DFT results

Within PBEsol on HSE06 geometries, the S_N defect in AlN (charge 0, spin 1/2, about Cs symmetry, nucleus: Al with 4 N at 1.88 to 1.91 Å, 3.26 Å from the atom with the most spin) is found to have an e²qQ/h of ²⁷Al of -2.05 MHz and an atomic spin population (Voronoi partitioning) of 0.013 electrons.